Q: What does PBEsol give for nitrogen replacing oxygen (N_O) (4-fold site) in Y6BiO12 (R-3) (4.17% N)?
A: The DOS near EF (about ±0.4 eV) is 0.084 states/eV per atom.

Task: estimate the r2SCAN result for vanadium replacing tungsten in RbWCl6 (R-3m) (1 in 4) (remark: doubtful: the cells may be in different spin or electronic states, so their differences needn't come from the stated change).
Answer: DOS near EF (about ±0.4 eV) 0.279 states/eV per atom

Task: estimate the MS-PBEl result for RuNi3Ge2 (Pmc21).
Answer: DOS near EF (about ±0.4 eV) 0.640 states/eV per atom

Q: What does r2SCAN give for a neutral N interstitial in La2Zn4InGa3 (P-4m2) (30-atom cell)?
A: The DOS near EF (about ±0.4 eV) is 0.293 states/eV per atom.

Task: estimate the rMGGAC result for silicon replacing aluminum (Si_Al) (6-fold site) in Y3Pd2Al7 (R-3m) (14.3% Si) (remark: doubtful: the average over energy may be far from the value at the Fermi level itself, and can even change the other way).
Answer: DOS near EF (about ±0.4 eV) 0.383 states/eV per atom

Q: What does vdW-DF-cx give for scandium replacing zirconium (Sc_Zr) in YZrZn (Cmcm) (1 in 12)?
A: The DOS near EF (about ±0.4 eV) is 0.886 states/eV per atom.

Q: What does r2SCAN give for the neutral tellurium vacancy (V_Te) (site 1 of 2) in Y6Si2PTe3 (C2/m) (36-atom cell)?
A: The DOS near EF (about ±0.4 eV) is 0.302 states/eV per atom.

Q: What does r2SCAN give for a neutral titanium antisite on the platinum site (Ti_Pt) in TiPt (P4/mmm) (32-atom cell)?
A: The DOS near EF (about ±0.4 eV) is 0.953 states/eV per atom.

Q: What does HSE06 give for RuPtNi2Al4 (P4/mmm)?
A: The DOS near EF (about ±0.4 eV) is 0.286 states/eV per atom.

Q: What does HSEsol give for orthorhombic MnAl6?
A: The DOS near EF (about ±0.4 eV) is 0.211 states/eV per atom.

Q: What does PBEsol give for the neutral zinc vacancy (V_Zn) (site 1 of 3) in Ca2Zn4GeSi3 (P-4m2) (30-atom cell)?
A: The DOS near EF (about ±0.4 eV) is 0.245 states/eV per atom.

Task: estimate the r2SCAN+SOC result for P substituting for Te in La3Te2S (P-3m1) (1 in 8).
Answer: DOS near EF (about ±0.4 eV) 0.579 states/eV per atom